The band of the wag of SiH2 bonded to C and Si (mixed with the C-Si stretch of SiH2 bonded to C and Si; one mode per cell) at the reacting site after the step Si2H6(g) → Si2H5* + H* (at the two atoms of one dimer (bare Si and bare C)) on silicon (001) (clean, 2x1 reconstruction) (2.4 nm² supercell) was studied in rev-vdW-DF2 (remark: the product may have lower forms), where its harmonic wavenumber equals 718 cm-1.
The band of the bend of OH bonded to Si (the highest in wavenumber of 4 such; one mode per cell) at the reacting site before the step O-H* + SiMe2(NMe2)2 → O-SiMe(NMe2)2* + CH4 on amorphous SiO2 slab bearing 4.1 OH per square nanometer of surface (1.5 nm² supercell) was studied in PBEsol (remark: such values missed their lab check in r2SCAN+rVV10; one small patch, and a learned potential made the glass), where its harmonic wavenumber equals 1176 cm-1.
Within RPBE at r²SCAN's lattice, C on Si's site next to Ti on Si's site in beta-Si3N4 in P63/m (charge +1, C1 symmetry, local vibrational mode: the 2nd highest of 2) is found to have a harmonic wavenumber of 1267 cm-1.
The band of the O-H stretch of hydrogen-bonded OH bonded to two Hf (the highest in wavenumber of 3 such; one mode per cell) at the reacting site after the step (O)2HfCl2* + H2O → (O)2HfCl(OH)* + HCl (earlier: HfCl4 binds at O-H and loses Cl as HCl, then the grafted group loses Cl as HCl to another O-H) on hydroxylated m-HfO2(-111) with 2.3 terminal and 2.3 bridging OH groups per nm² (1.3 nm² supercell) was studied in rev-vdW-DF2 (remark: such values missed their lab check in r2SCAN+rVV10; the product may have lower forms), where its harmonic wavenumber equals 3491 cm-1.